formula; space group; case; functional; ⟨dNN⟩ [angstrom]; slab thickness d between the centres of the outermost atoms [angstrom]; separation of the closest pair of atoms [angstrom]
(112̄0)-oriented PdNiF₂ surface; R3̄m; 4.3 Å slab; DFT (PBEsol); 2.017; 2.778; 1.870